Calculated properties

| compound | case | method | remark | ¹⁴N isotropic hyperfine coupling constant [MHz] | dipolar hyperfine coupling T of ¹⁴N (A∥ = A$_{iso}$ + 2T) [MHz] |
|---|---|---|---|---|---|
| wurtzite AlN | Zn–vacancy complex (Zn$_\text{Al}$–Va$_\text{N}$), charge +1, spin 1/2, about Cs symmetry, nucleus: N with 4 Al at 1.85 to 1.91 Å, 1.85 Å from the atom with the most spin, mean of 2 alike | r²SCAN on HSE06 geometries | in a test radical the isotropic part was over 25% off the all-electron value | 6.00 | 1.67 |